DFT results

At the r²SCAN level, a (11-20) film of TiVC2 (about 7 Å thick (on the ordered crystal's own axes), with W for the outermost V) shows a work function of 4.13 eV. At the r²SCAN level, the (010) surface of Ti2Ta2Zn in Fmmm (8.7 Å film) shows a work function of 4.43 eV. At the HISS level, the (100) face of Ge3 La1 Ni1 in I4mm (4.4 Å thick film) shows a work function of 4.37 eV. At the GGA-PBEsol level, vanadium-site iron (Fe_V) in a sheet of Pd1 Te4 V1 (1 of 6 replaced) (remark: doubtful) shows a work function of 4.54 eV. According to HSE12, the (110) surface of La2ZnIn in P4/mmm (5.3 Å film) (remark: doubtful: the cells may differ in a second way, such as a distortion that only some of them made, so their differences needn't come from the stated change) has a work function of 3.00 eV. At the r2SCAN+SOC level, the (100) face of Ir1 V9 in C2/m (12.0 Å thick film) shows a work function of 3.83 eV. Measurements on CrB2 (P6/mmm) find a work function of 3.2 eV (298 K). At the BLYP+SOC level, the (10-11) face of AlB2-type chromium diboride in P6/mmm (3.9 Å thick film) shows a work function of 4.81 eV. According to HSE, the (010) surface of IrPdSi2 in P21/m (7.0 Å film) has a work function of 4.78 eV.